Computed values

| compound | symmetry | system | theory | remark | result |
|---|---|---|---|---|---|
| InZn3Cd3MgLiS9 (001) | Pm, no. 6 | - | HSE06, as a correction to r2SCAN+rVV10 | - | ionization energy of the lowest-energy surface (HSE06) 7.23 eV; HSE06 electron affinity 4.65 eV |
| DyK5O4 (101) | Pmmn, no. 59 | - | HSE06, as a correction to r2SCAN | 4f levels left out | ionization energy of the lowest-energy surface (HSE06) 3.45 eV; HSE06 electron affinity 0.00 eV |
| CuPb4Cs3F12 (001) | I-42m, no. 121 | - | HSE06, as a correction to r2SCAN | a learned potential puts a cut that couldn't be used 0.08 J/m² lower; the crystal distorts in a learned potential | ionization energy of the lowest-energy surface (HSE06) 4.61 eV; HSE06 electron affinity 1.95 eV |
| GeAsS3Cl (001) | C2/m, no. 12 | - | HSE06, as a correction to r2SCAN+rVV10 | - | ionization energy of the lowest-energy surface (HSE06) 6.89 eV; HSE06 electron affinity 3.98 eV |
| AlTlO3 (121) | Pnma, no. 62 | - | HSE06, as a correction to r2SCAN+rVV10 | - | ionization energy of the lowest-energy surface (HSE06) 7.37 eV; HSE06 electron affinity 5.27 eV |
| Th2LaCsO6 (001) | P21/m, no. 11 | - | HSE06, as a correction to r2SCAN | - | ionization energy of the lowest-energy surface (HSE06) 2.75 eV; HSE06 electron affinity -1.71 eV |
| Ra3BaSrO9 (001) | P4/nmm, no. 129 | - | HSE06, with the vacuum from r2SCAN | - | ionization energy of the lowest-energy surface (HSE06) 5.11 eV |
| Cs2LaTh5O11N | Pm | (011) surface | HSE06, as a correction to r2SCAN | a learned potential puts a cut that couldn't be used 0.59 J/m² lower | ionization energy of the lowest-energy surface (HSE06) 4.01 eV; HSE06 electron affinity 0.87 eV |
| β-HfNBr (0001) | - | - | HSE06, as a correction to r2SCAN+rVV10 | - | ionization energy of the lowest-energy surface (HSE06) 6.73 eV; HSE06 electron affinity 3.93 eV |
| Lu2Sc2O6H2Se (0001) | R-3m, no. 166 | - | HSE06, as a correction to r2SCAN+rVV10 | - | ionization energy of the lowest-energy surface (HSE06) 1.68 eV; HSE06 electron affinity -0.74 eV |
| I-WCu2S4 (001) | I-42m, no. 121 | - | HSE06, as a correction to r2SCAN+rVV10 | - | ionization energy of the lowest-energy surface (HSE06) 6.32 eV; HSE06 electron affinity 3.97 eV |
| K4OS (121) | Pnna, no. 52 | - | HSE06, as a correction to r2SCAN | - | ionization energy of the lowest-energy surface (HSE06) 2.91 eV; HSE06 electron affinity 0.55 eV |
| BaLi2O2 (001) | P4/mbm, no. 127 | - | HSE06, as a correction to r2SCAN | the crystal distorts in a learned potential | ionization energy of the lowest-energy surface (HSE06) 3.13 eV; HSE06 electron affinity -0.69 eV |
| AlTlS2 (001) | C2/c, no. 15 | - | HSE06, with the vacuum from r2SCAN+rVV10 | - | ionization energy of the lowest-energy surface (HSE06) 6.09 eV |
| InPSe2S2 (-111) | P1, no. 1 | - | HSE06, as a correction to r2SCAN+rVV10 | from the mean of two faces 0.8 eV apart; about 0.4 eV more on a face of like energy | ionization energy of the lowest-energy surface (HSE06) 6.67 eV; HSE06 electron affinity 3.84 eV |
| HfP2S6 | R3 | (0001) surface | HSE06, as a correction to r2SCAN+rVV10 | - | ionization energy of the lowest-energy surface (HSE06) 7.05 eV; HSE06 electron affinity 4.26 eV |
| Ru3Zr4FeTe4 (100) | P-43m, no. 215 | - | HSE06, as a correction to r2SCAN+rVV10 | - | ionization energy of the lowest-energy surface (HSE06) 3.93 eV; HSE06 electron affinity 2.25 eV |
| Rh2ScYTe2 (112) | P-4m2, no. 115 | - | HSE06, as a correction to r2SCAN+rVV10 | about 0.3 eV more on a face of like energy | ionization energy of the lowest-energy surface (HSE06) 3.48 eV; HSE06 electron affinity 2.47 eV |
| LaAc3O3(O2)3 | P-1 | (20-1) surface | HSE06, as a correction to r2SCAN | about 0.3 eV less on a face of like energy | ionization energy of the lowest-energy surface (HSE06) 6.01 eV; HSE06 electron affinity 1.07 eV |